Calculated properties

* GaAl3Sb4 (P-43m): HSEsol average volume per atom 29 Å³ per atom
* monoclinic InLiGe2O6 (C2/c): Kwant, on bands from HSE06 with spin-orbit coupling (remark: or more, for an indirect gap, without phonons) zero-bias specific tunnel resistance 5 log₁₀ of Ω cm²
* tetragonal InCuTi2 (P4/mmm): r²SCAN maximum local magnetic moment 0.76 μB, magnetic polarization J 0.00 T, magnitude of the spin polarization at the Fermi level 0.00 %, energetic preference for ferromagnetism over the lowest-lying alternative ordering -11 meV per magnetic atom
* trigonal InPd3Er2 (P-3m1): r²SCAN average volume per atom 19 Å³ per atom
* (001)-oriented tetragonal Ir2CaSi2 surface (I4/mmm): r²SCAN surface energy σ 1.4 J m-2
* In2Se (P-3m1): HSE06+D3 magnetic moment per atom 0.0 μB/atom
* MoFe2B4 (Immm): r²SCAN absorption length at 30.4 nm (TDDFT) 14.8 nm, absorption length at 58.4 nm (TDDFT) 6.0 nm, TDDFT reflectance at 30.4 nm 1.27 %, TDDFT reflectance at 58.4 nm 38.5 %
* tetragonal GaCuGeTe4 (I-4), temperature: 300, mass of: Te, mass: 32.1: Boltzmann equation in r²SCAN+rVV10, with Te's mass set to 32.1 κl,avg (300 K, BTE, r2SCAN, mass of one element modified) 6.81 W/(m·K), largest eigenvalue of κ_lat (r2SCAN, phonon BTE, T = 300 K, one element's mass altered) 6.91 W/(m·K), lowest directional κL at 300 K (r2SCAN, phonon BTE, mass of one element altered) 6.62 W/(m·K), ratio of maximum to minimum directional lattice thermal conductivity at 300 K from the Boltzmann transport equation with r2SCAN and an altered atomic mass for one element 1.04, isotopically pure average lattice thermal conductivity at 300 K (r2SCAN, BTE, one element's mass changed) 7.03 W/(m·K), r²SCAN BTE mode-averaged phonon linewidth normalized by frequency at 300 K with mass substitution on one element 1.02 %